a C dangling bond (backed by three Si) with added NH2 near the interface of SiO2 on the polar faces of 4H-SiC, 0.9 Å into the 4H-SiC from interface 2, the C face, (000-1), of 4H-SiC against SiO2 by TASK (remark: one site in one model; one charge is only metastable; a lower structure may be missing; the same calculation in HSE06 missed its lab check) => transition level above valence band of 4H-SiC (+2/+1) -0.54 eV